Calculated properties

1. quartz (silica) (P3221, #154), Y_Si center, +1 charge state, S = 1, near-C1 symmetry: hybrid DFT (HSE06) (remark: a lower, rearranged state exists) sum of O atomic spin populations 2.01 electrons, sum of Si atomic spin populations 0.00 electrons, sum of Y atomic spin populations -0.01 electrons